DFT results

compound & symmetry & case & method & result & lab value \\
\hline
B₂Be₂Mn & Immm, orthorhombic & - & r²SCAN & density 3.94 g/cm³; energy above competing phases 267 meV/atom; cohesive energy 4.62 eV/atom; states at Fermi level 0.20 per eV per atom & - \\
Co₃Fe₉O₁₆ & P4̄m2, tetragonal & - & r²SCAN+U & density 5.12 g/cm³; energy above competing phases 12 meV/atom & - \\
Ba3Lu4O9 & R32 & - & r²SCAN & density 8.06 g/cm³; energy above competing phases 8 meV/atom; cohesive energy 6.54 eV/atom & - \\
CoO₅Ra₃ & I4/mcm, tetragonal & - & r²SCAN+U & density 8.10 g/cm³; energy above competing phases -64 meV/atom & - \\
Cu₃KO₄ & P4/mmm, tetragonal & - & r²SCAN & density 4.23 g/cm³; energy above competing phases 41 meV/atom; cohesive energy 3.91 eV/atom & - \\
lutetium oxide (Lu₂O₃) & R3̄c, rhombohedral & non-spin-polarized & r²SCAN+U & density 9.72 g/cm³ & Lu2O3 (cubic, Ia-3): density = 9.41 g/cm³ (298 K) \\
CrFeH₂O₄ & Pm, monoclinic & - & r²SCAN+rVV10 & density 4.52 g/cm³; energy above competing phases 7 meV/atom; cohesive energy 4.82 eV/atom & - \\
β-indium monoselenide & P6₃/mmc, hexagonal & - & vdW-DF3-opt2 & density 5.41 g/cm³; energy above competing phases -16 meV/atom & density = 5.55 g/cm³ (hexagonal) \\